Calculated properties

When Y2ScP3 [I4/mmm] is calculated with DFT-r2SCAN, the electronic density of states at the Fermi level N(EF) is 0.084 per eV per atom.

We ran DFT-r2SCAN on Os2Al3 [I4/mmm] and found that its electronic density of states at the Fermi level N(EF) is 0.29 per eV per atom.

We ran DFT-r2SCAN on Ag4Al3 [P-1] and found that its electronic density of states at the Fermi level N(EF) is 0.23 per eV per atom.

We ran DFT-r2SCAN on Ta5Ga2Sn [I4/mcm, tetragonal] and found that its electronic density of states at the Fermi level N(EF) is 0.44 per eV per atom.

We ran DFT-r2SCAN on SrBeAs2 [Fmm2, orthorhombic] and found that its electronic density of states at the Fermi level N(EF) is 0.008 per eV per atom.

We ran DFT-r2SCAN on Ca2Zn3Al4Sn [P-4m2, tetragonal] and found that its electronic density of states at the Fermi level N(EF) is 0.20 per eV per atom.

When Fe2Co2Al [R-3m, rhombohedral] is calculated with DFT-r2SCAN, the electronic density of states at the Fermi level N(EF) is 0.41 per eV per atom.

When Y4In2O [P21/m] is calculated with DFT-r2SCAN, the electronic density of states at the Fermi level N(EF) is 0.33 per eV per atom.

We ran DFT-r2SCAN on LaMg8 [I4/mmm] and found that its electronic density of states at the Fermi level N(EF) is 0.30 per eV per atom.

We ran DFT-r2SCAN on CaCrRuP2 [I-4m2, tetragonal] and found that its electronic density of states at the Fermi level N(EF) is 0.27 per eV per atom.

When Ni3Rh4Ir [C2/m] is calculated with DFT-r2SCAN, the electronic density of states at the Fermi level N(EF) is 1.11 per eV per atom.

When V5Mo2 [C2/m] is calculated with DFT-r2SCAN, the electronic density of states at the Fermi level N(EF) is 1.14 per eV per atom.